Computed values

With DFT-r2SCAN, we obtain for NbRh3Pd2 [P-3m1] a rigidity modulus of 103 GPa and a Young modulus of 269 GPa.

Calculations on MgZnSnO4 [P4122] with DFT-r2SCAN yield a rigidity modulus of 75 GPa and a Young modulus of 194 GPa.

With r2SCAN+rVV10, we obtain for Hg4SeS3 [Pmn21] a rigidity modulus of 13 GPa and a Young modulus of 35 GPa.

Calculations on TiO2(B) [C2/m] with r2SCAN+U+rVV10 yield a rigidity modulus of 67 GPa and a Young modulus of 181 GPa. Experiment gives TiO2 (phase not stated) a shear modulus of 113 GPa (polycrystal, 298 K). Experiment gives TiO2 (tetragonal) a Young's modulus of 287 GPa (polycrystal, 293 K).

With DFT-r2SCAN, we obtain for Pd13Be11Ga2 [P4/mmm] a rigidity modulus of 48 GPa and a Young modulus of 133 GPa.

With r2SCAN+U, we obtain for Rb2Ni2(SO4)3 langbeinite a rigidity modulus of 41 GPa and a Young modulus of 103 GPa.

With DFT-r2SCAN, we obtain for NiCu2Be2 [P4/mbm, #127] a rigidity modulus of 83 GPa and a Young modulus of 213 GPa.

Calculations on CoNi3 [I4/mmm] with DFT-r2SCAN yield a rigidity modulus of 99 GPa and a Young modulus of 258 GPa.

With r2SCAN+D4, we obtain for MoTeSe [P-3m1, #164] a rigidity modulus of 30 GPa and a Young modulus of 72 GPa.

With DFT-r2SCAN, we obtain for Hf2Ag2N [P-3m1, #164] a rigidity modulus of 37 GPa and a Young modulus of 100 GPa.

With r2SCAN+rVV10, we obtain for MgB12C2 [Imma, #74] a rigidity modulus of 227 GPa and a Young modulus of 516 GPa.

With r2SCAN+rVV10, we obtain for CdSe [Pa-3, #205] a rigidity modulus of 18 GPa and a Young modulus of 49 GPa. In the lab, CdSe (P63mc) shows a shear modulus of 15.3 GPa and a Young's modulus of 42 GPa.

With DFT-r2SCAN, we obtain for ordered Ba0.5Sr0.5Sc3TiOs3Sb [P4mm, #99] a rigidity modulus of 46 GPa and a Young modulus of 114 GPa.

Calculations on BaPd2Sn [Pnma, #62] with DFT-r2SCAN yield a rigidity modulus of 17 GPa and a Young modulus of 46 GPa.

With r2SCAN+rVV10, we obtain for Cd4ZnS5 [R3m] a rigidity modulus of 18 GPa and a Young modulus of 49 GPa.

Calculations on LiY2AgTe4 [P3m1, #156] with r2SCAN+rVV10 yield a rigidity modulus of 15 GPa and a Young modulus of 40 GPa.

Calculations on TaBe2 [Fd-3m, #227] with DFT-r2SCAN yield a rigidity modulus of 134 GPa and a Young modulus of 319 GPa.

With DFT-r2SCAN, we obtain for Na2Si2O5 [P21/c, #14] a rigidity modulus of 37 GPa and a Young modulus of 88 GPa. In the lab, Na2Si2O5 (amorphous) shows a shear modulus of 22.9 GPa and a Young's modulus of 60.3 GPa.

With r2SCAN+rVV10, we obtain for SnTcSb10As12Te36 [Pm] a rigidity modulus of 16 GPa and a Young modulus of 41 GPa.

With r2SCAN+rVV10, we obtain for NaBiS2 [Fdd2] a rigidity modulus of 26 GPa and a Young modulus of 63 GPa.

Calculations on Sn2O(SO4) [P-421c, #114] with DFT-r2SCAN yield a rigidity modulus of 14 GPa and a Young modulus of 35 GPa.

Calculations on CsC5 [C2/m, #12] with r2SCAN+rVV10 yield a rigidity modulus of 70 GPa and a Young modulus of 178 GPa.

Calculations on V2O5 [Pnnm, #58] with r2SCAN+U yield a rigidity modulus of 31 GPa and a Young modulus of 77 GPa.

With r2SCAN+rVV10, we obtain for Cu2TiMo3Se8 [R-3m, #166] a rigidity modulus of 44 GPa and a Young modulus of 112 GPa.